Calculated properties

CH3NHCHCH2 adsorbate on Ru(0001); r2SCAN+rVV10//rev-vdW-DF2 (remark: the same calculation in rev-vdW-DF2 missed its lab check); adsorption energy E_ads (negative = bound) -2.43 eV; formation energy E_f with respect to gaseous CH4, NH3 and H2 1.63 eV